r2SCAN molecular dynamics run on SiO₂, struck O lattice atom, α-quartz structure, bonded to 2 Si, 180-atom cell at 0 K, kicked about 3° off [000-1], 45° from pointing at a bonded neighbour, on a line that passes 1.2 Å from the Si atom 1.1 Å ahead, one trajectory after a recoil of 20.6 eV finished: final N_vac(O) = 1, final N_vac(Si) = 0.00, number of surviving interstitials, off-site atoms and antisites = 3, number of atoms relocated to another lattice site of their own species = 0.00, final displacement of the primary knock-on atom = 3.4 Å